{"formula": "TS geometry for migration of atomic oxygen into the CoSi(100) surface terminated by both Co and Si", "case": "weakest-bound O_ads of 4 per cell (5.1 atoms nm⁻²), between its minimum-energy sites on the surface and in the first 2.15 Å below, coadsorbates staying on the surface", "xc": "rev-vdW-DF2", "remark": "the saddle leads to a state with another adatom moved", "perpendicular height of oxygen measured from the outermost atoms of the clean surface [Å]": -0.42, "nearest-neighbor O–Si distance [Å]": 1.76, "nearest-neighbor O–Co distance [Å]": 1.92, "r(O···O) to the closest other O in the layer [Å]": 2.40, "q_Bader(O) [e]": -1.47}
{"formula": "the transition state for diffusion of O into the Al/Ru-terminated RuAl(110) surface", "case": "the most weakly bound atom of an adsorbed layer of 5.3 O atoms/nm² (4 per cell), with the others left on the surface, between its most stable site on the surface and that up to 2.15 Å deep", "xc": "rev-vdW-DF2", "perpendicular height of oxygen measured from the outermost atoms of the clean surface [Å]": -0.34, "nearest-neighbor O–Al distance [Å]": 1.82, "nearest-neighbor O–Ru distance [Å]": 2.05, "r(O···O) to the closest other O in the layer [Å]": 2.65, "q_Bader(O) [e]": -1.37}